DFT results

WC predicts that Fe3PdNi2 (C2/m) (-1% biaxial strain parallel to (001)) has a density of states within about 0.2 eV of the Fermi level of 0.799 states/eV per atom, a spin polarisation near the Fermi level of -59.69 % and a largest spin moment on one atom of 2.770 μB.